Computed values

| formula | symmetry | case | functional | remark | net magnetic moment of the simulation cell (spin only) [μ_B] | largest on-site spin moment [μ_B] |
|---|---|---|---|---|---|---|
| CdZn2S3 | Cm | Ag_Cd defect (site 2 of 2), 1 of 6 replaced | DFT (r2SCAN) | doubtful: the moment doesn't fit the electron count, so bands are partly filled on this k-mesh | 0.677 | 0.123 |
| MgPbSSe | P-6m2 | Sb_S defect (next to 6 Mg), 1 of 8 replaced | r2SCAN+rVV10 | doubtful: the moment doesn't fit the electron count, so bands are partly filled on this k-mesh | 0.889 | 0.316 |